{"formula": "SrAu5", "sg": "P6/mmm", "case": "relaxed using the r2SCAN functional", "xc": "LAK + Boltzmann transport with a constant relaxation time", "remark": "the same calculation in r2SCAN missed its lab check on Hall coefficients for a constant mean free path", "ordinary Hall coefficient for B ∥ a and ωcτ ≪ 1 at 295 K (RH < 0 for electrons) [×10⁻¹⁰ m³/C]": -0.093, "initial slope dρ_H/dB of the ordinary Hall resistivity at 295 K for B ∥ c (negative if electron-like) [×10⁻¹⁰ m³/C]": -1.47, "direction-averaged initial slope dρ_H/dB of the ordinary Hall resistivity at 295 K (negative if electron-like) [×10⁻¹⁰ m³/C]": -0.552}
{"formula": "gas-phase reaction Rh(MeCp)(chd) + NH3 → Rh(NH2)(chd) + MeCpH", "case": "chd: 1,3-cyclohexadiene", "xc": "transition-state theory on CCSD(T)//PBE0-D3(BJ)", "remark": "not checked against measurements; the saddle lies below the separated products; the barrier from the reactants' complex may be much higher", "log10 k_eff (s⁻¹) per molecule at 100 Pa co-reactant pressure and 200 °C": -16.7, "log10 k_eff (s⁻¹) per molecule at 100 Pa co-reactant pressure and 300 °C": -13.4, "log10 k_eff (s⁻¹) per molecule at 100 Pa co-reactant pressure and 400 °C": -11.0}
{"formula": "gas-phase reaction MoO2F2 → MoOF2 + O", "xc": "PBE0-D3(BJ)", "remark": "not checked against measurements", "bond dissociation enthalpy at 298 K [kJ/mol]": 600.0, "ΔS(298 K, 1 bar) for the reaction [J/(mol K)]": 161}
{"formula": "polar o-Hf0.5Zr0.5O2 co-doped with cation-site Sc (6.25%) and anion-site F (3.12%)", "case": "stress-free, one Hf15Zr15Sc2O62F2 SQS, homogeneous ferroelectric reversal, oxygen shifting across the cation planes via the Pbcm phase", "xc": "r2SCAN+rVV10", "mean displacement of the anion sublattice relative to the cation sublattice [Å]": 0.698, "Z* of an anion averaged over its travel [e]": -1.96}
{"formula": "Ni", "sg": "Fm-3m", "case": "substitutional Ag on the Ni site at the 1/2⟨110⟩ edge dislocation, b = 1/2⟨110⟩, line direction ⟨112⟩, slip plane (111), defect spacing of 8.7 Å along the line", "xc": "r2SCAN on RPBE geometries", "remark": "this method missed its lab check", "binding energy to the dislocation (positive = attractive) [eV]": 0.61}
{"formula": "non-polar orthorhombic HfO2 (space group Pbcn) co-doped with 12.5 cat.% Y and 12.5 cat.% Nb", "case": "zero pressure, one Hf24Y4Nb4O64 SQS", "xc": "GGA-PBEsol", "remark": "not checked against measurements", "shortest lattice parameter of the pseudocubic cell [Å]": 4.937, "median of the three pseudocubic lattice parameters [Å]": 5.209, "largest of the three pseudocubic cell lengths [Å]": 5.713}
{"formula": "gas-phase dissociative electron attachment e⁻ + nHexNH2 → CH3CH2CH2CH2CH2 + CH2NH2⁻", "case": "parent molecule: hexylamine", "xc": "B2GP-PLYP-D3(BJ)//ωB97X-D3(BJ)", "remark": "not checked against measurements", "Eth (thermochemical, 0 K) [eV]": 3.99}
{"formula": "interstitial In in amorphous Si4O5N2", "case": "+1 charge state, average over supercells", "xc": "DD-PBE0 on r2SCAN geometries", "remark": "not checked against measurements; a learned potential made the glass", "energy barrier to migrate 10 Å from the most stable site [eV]": 2.26}
{"formula": "Si", "case": "Ga_{Si}-V_{Si} associate, total magnetic moment 1 μB for q = 0 and 2 μB for q = -1", "xc": "r²SCAN", "remark": "the spin is unsure; the carrier changes its orbital on the way; such barriers missed their lab check, and real ones can be far lower", "classical electron trapping barrier from configuration-coordinate potential energy curves, defect charge 0 before capture [eV]": 0.05, "Marcus activation energy for electron capture by the defect in charge state 0 [eV]": 0.10, "activation barrier for capture of a hole at charge -1, Marcus model [eV]": 0.25}
{"formula": "otherwise H-passivated Si(001)-2×1 surface", "case": "reaction SiH3Cl(g) → SiH3* + Cl* (dissociative adsorption; SiH3 goes to the Ge atom and Cl to the Si atom) at neighbouring atoms of two dimers in one row (bare Si and bare Ge), 2.36 nm² simulation cell", "xc": "rev-vdW-DF2//r2SCAN+rVV10", "remark": "not checked against measurements", "reactant adsorption energy (negative if bound) [eV]": -0.66, "E_rxn (product vs. separated reactants) [eV]": -2.33}
{"formula": "an isolated pair of neutral B and Mg atoms", "case": "lowest electronic state found, head-on collision, by centre-of-mass energy", "xc": "scalar-relativistic LDA", "remark": "not checked against measurements", "distance of closest approach r0 at E = 1000 eV [Å]": 0.2468, "distance of closest approach r0 at E = 3000 eV [Å]": 0.1329}
{"formula": "single fluorine atom substituted into the molybdenum lattice 1.4 Å beneath the (100) face", "case": "fluorine relaxes away from the ideal site", "xc": "rev-vdW-DF2", "remark": "metastable, as a structure with a displaced host atom lies over 1 eV lower", "Δz of F from the topmost clean-surface atoms (positive outward) [Å]": -2.62, "deviation of the fluorine atom from the regular lattice position [Å]": 1.18, "minimum F–Mo interatomic distance [Å]": 2.11, "atoms-in-molecules (AIM) charge of fluorine [e]": -0.79, "maximum atomic displacement d_max in the host [Å]": 0.71}
{"formula": "interstitial fluorine atom at the commensurate interface between tetragonal MoSi2(110) and the Ta-terminated (0001) surface of WC-type TaN", "case": "0.71 nm² of interface per solute atom, surface cell ratio 4:9, relative rotation 0.1°, residual TaN strain 2.8% / 2.5%", "xc": "RPBE", "remark": "the same calculation in r2SCAN missed its lab check; an idealized interface, with no sites tried inside the TaN; the conductor would break within itself first", "Rice-Wang ΔW_sep per solute, solute retained on the cleaved TaN surface (< 0 embrittling) [eV]": -3.69}
{"formula": "B-doped tetragonal (P42/nmc) HfO2 with B on 6.25% of cation sites and compensating vacancies on 1.56% of O sites", "case": "zero pressure, one Hf30B2O63 SQS", "xc": "DFT-LDA", "remark": "not checked against measurements; the tetragonal cell is distorted, and is tetragonal only on average", "shortest lattice parameter of the pseudocubic cell [Å]": 4.998, "median of the three pseudocubic lattice parameters [Å]": 5.010, "largest of the three pseudocubic cell lengths [Å]": 5.113}
{"formula": "sulfur–titanium neutral-atom pair in isolation", "case": "lowest-energy state found, zero impact parameter, as a function of c.m. collision energy", "xc": "scalar-relativistic ωB97M-V", "remark": "not checked against measurements", "distance of closest approach r0 at E = 1000 eV [Å]": 0.4568, "distance of closest approach r0 at E = 3000 eV [Å]": 0.2986}
{"formula": "an extra O atom in amorphous Ta2N", "case": "in one cell, at the highest saddle of the easiest endless path, with nearby atoms Ta 1.98, Ta 1.99, Ta 2.20 Å away", "xc": "r²SCAN", "remark": "a learned potential made the glass", "atoms-in-molecules (AIM) net charge on the O atom [e]": -1.32, "approximate partial atomic volume of oxygen [Å^3]": 9.2, "maximum host-atom displacement (Ta atom) [Å]": 0.65}
{"formula": "the reaction Si2H6* + F* → SiH3SiH2* + HF* on Si-terminated C49-TiSi2(021) (axes a < c < b)", "xc": "harmonic transition-state theory on r2SCAN+rVV10//rev-vdW-DF2", "remark": "the same calculation in rev-vdW-DF2 missed its lab check on barriers; a lower path, on which other bonds change too, may exist", "200 °C forward rate constant per site at unit coverages, log10(k/s⁻¹)": -1.4, "300 °C forward rate constant per site at unit coverages, log10(k/s⁻¹)": 1.2, "400 °C forward rate constant per site at unit coverages, log10(k/s⁻¹)": 2.9, "log10 of the reverse rate constant in s⁻¹ at 300 °C, per site at unit coverages": 4.5}
{"formula": "a free-standing (100) film of 2 cation layers cut from polar orthorhombic (Pca21) ZrO2", "case": "polar axis c, with 2 × (O replaced by 2 F) on each face per 26 Å² cell", "xc": "r2SCAN+rVV10", "remark": "not checked against measurements", "γ_surf (mean of both faces, relative to the crystal and free HF and H2O at 0 K) [J/m²]": -1.11, "formation energy relative to bulk monoclinic P21/c and gas-phase HF and H2O at 0 K [meV per cation]": -859.1, "energy of the uncleaved crystal above the bulk monoclinic phase (space group P21/c) [meV per cation]": 34.8, "abs. face-to-face vacuum-level offset [eV]": 0.00}
{"formula": "beta-Si3N4", "sg": "P63/m", "case": "Re on Si's site, charge -1, atom: N with 2 Si at 1.68 to 1.69 Å and 1 Re at 1.90 Å, 1.9 Å from the defect", "xc": "PBEsol ΔSCF on r2SCAN geometries", "remark": "such values missed their lab check", "ΔEB(N 1s) relative to the same site in the perfect lattice [eV]": -0.82, "N 1s core-level binding energy shift relative to the average over N sites in the perfect crystal [eV]": -1.11}
{"formula": "arsenic–gold neutral-atom pair in isolation", "case": "lowest-lying state found, measured from the free-atom dissociation limit", "xc": "scalar-relativistic CCSD(T)", "remark": "not checked against measurements", "two-body interaction energy at 1.1 Å separation [eV]": 133.8, "two-body interaction energy at 1.2 Å separation [eV]": 83.12, "two-body interaction energy at 1.3 Å separation [eV]": 51.57, "two-body interaction energy at 1.4 Å separation [eV]": 31.69, "two-body interaction energy at 1.5 Å separation [eV]": 19.02, "two-body interaction energy at 1.6 Å separation [eV]": 10.89}
{"formula": "clean Ru(0001) surface", "case": "full inhibitor layer of 1,3-diisopropylimidazol-2-ylidene (bound by IiPr → C9H15N2* + ½ H2), lateral cell area 1.57 nm², 1.9 molecules per square nanometre", "xc": "r2SCAN+rVV10", "maximum opening diameter after the weakest-bound molecule is lost [Å]": 6.1, "covered area fraction (van der Waals spheres)": 0.93, "largest opening diameter [Å]": 1.7, "mean z_top of the molecules above the surface [Å]": 5.0}
{"formula": "the aqueous equilibrium [Ce(HO2)2(H2O)5]⁺ + HO2⁻ ⇌ [Ce(HO2)3(H2O)3] + 2 H2O", "case": "ligand, in any protonation state: peroxide", "xc": "ωB97M-V/SMD//B3LYP-D4 with no outer waters", "remark": "this method missed its lab check; the method's mean absolute error on like measurements is 8.1 log units", "log₁₀ K_bind (25 °C)": 9.9, "standard Gibbs energy of reaction (ΔrG°) at 25 °C [kJ/mol]": -56.3}
{"formula": "a-MoO3 with 4.1 OH/nm² (Mo native oxide model)", "case": "MoO2Cl2 adsorbed on a full inhibitor layer of butanethiol (bound by BuSH + OH* → C4H9S* + H2O; 4.1 per nm²), 1.46 nm² periodic slab model", "xc": "rev-vdW-DF2//r2SCAN+rVV10", "remark": "not checked against measurements; one patch of a glass that a learned potential made", "molecular adsorption energy, E(surface + molecule) − E(surface) − E(molecule) [eV]": -0.51}
{"formula": "a Si dangling bond (backed by three O) near the interface of SiO2 on Si(001) (model 2)", "case": "2.6 Å into the amorphous SiO2 from interface 1, total charge 0, reaction: among the atoms of Si• + HCl, a step that breaks H-Cl and Si-H and forms Si-H and Si-Cl", "xc": "r2SCAN+rVV10 + transition-state theory with a kT/h prefactor", "remark": "one path at one site in one model; a more direct path may be much lower; not checked against measurements", "order of magnitude, log10(k/s⁻¹), of the forward rate with zero-point vibrational energy correction at 125 °C": -2.1, "order of magnitude, log10(k/s⁻¹), of the forward rate with zero-point vibrational energy correction at 400 °C": 4.3, "log10(k_rev/s⁻¹) with zero-point energy correction at 125 °C": 2.3, "log10(k_rev/s⁻¹) with zero-point energy correction at 400 °C": 6.9}
{"formula": "gaseous AlH2(tBu)", "case": "name: (tert-butyl)dihydridoaluminium", "xc": "ωB97M-V//ωB97X-D3(BJ)", "vertical ionisation energy (VIE) [eV]": 9.00, "AIE [eV]": 8.05}
{"formula": "Fe(OH)2(H2O)4⁺ (aq)", "case": "distorted octahedral, sextet", "xc": "ωB97M-V/SMD//B3LYP-D4 with no outer waters", "q_IAO(Fe) [e]": 1.86, "average net charge per OH⁻ ligand from IAO population analysis [e]": -0.63, "mean net charge per inner-sphere water molecule in the intrinsic atomic orbital basis [e]": 0.10, "maximum hydrogen IAO charge [e]": 0.439, "Nα − Nβ on Fe": 4.26}
{"formula": "4H-SiC", "sg": "P6_3mc", "case": "B_{C}-Cl_{C} associate, 4H polytype, charge 0, C1 symmetry, local vibrational mode: the only one, mainly a stretch of Si-B", "xc": "r²SCAN", "remark": "may lie within the host's longitudinal optical band", "KE(defect B)/KE(mode)": 0.66, "kinetic energy fraction of the mode localized on a Si neighbor at 1.85 Å from the defect B": 0.13, "polar angle θ of the displacement relative to c (defect B) [°]": 81}
{"formula": "sodium–scandium neutral-atom pair in isolation", "case": "lowest state identified, spin-unrestricted SCF", "xc": "scalar-relativistic r2SCAN", "remark": "spin-contaminated, so the true ground state's may differ", "difference between the numbers of majority- and minority-spin electrons at 0.2 Å": 0.00, "difference between the numbers of majority- and minority-spin electrons at 1 Å": 0.00, "difference between the numbers of majority- and minority-spin electrons at 1.1 Å": 0.00, "difference between the numbers of majority- and minority-spin electrons at 1.2 Å": 0.00}
{"formula": "InGaZnO4", "sg": "P2/m", "case": "Mn_{Ga} defect, Ga and Zn ordered in rows, charge 0, spin 2, about Cs symmetry, nucleus: Ga with 5 O at 1.87 to 2.18 Å, 3.33 Å from the atom with the most spin, mean of 2 alike", "xc": "r2SCAN on HSE06 geometries", "remark": "the isotropic part lacks core polarization; in a test radical the isotropic part was over 25% off the all-electron value", "A_iso(⁶⁹Ga) [MHz]": 15.7, "axial hyperfine coupling constant b of ⁶⁹Ga (with A∥ = a + 2b) [MHz]": 0.72}
{"formula": "aqueous cleavage of the Ti-N bond of Ti(OOH)(OH)2-NHTi(OH)3 (a cluster model of titanium nitride in peroxide) by HF2⁻", "case": "microsolvated by 3 extra waters, 1 mol/L etchant, metal binds the entering ligand first", "xc": "ωB97M-V/C-PCM//B3LYP-D4", "remark": "this method missed its lab check; includes the metal's uptake of water; the metal may hold too few waters; forms with a further bridge, which can be much lower, were left out", "free energy of the product complex with respect to the isolated reactants at 25 °C [kJ/mol]": -89.3}
{"formula": "Rh(211) with adsorbed H2", "xc": "rev-vdW-DF2", "closest H(ads)–Rh(surf) contact [Å]": 1.71, "r(H–H) within the adsorbate [Å]": 0.91}
{"formula": "lone copper atom on a free-standing one-layer GaS membrane with one missing S atom in the top face", "xc": "HSE06+rVV10 on r2SCAN+rVV10 geometries", "remark": "not checked against measurements; leaving the opening costs more", "barrier to cross the sheet from its most stable binding site [eV]": 1.74}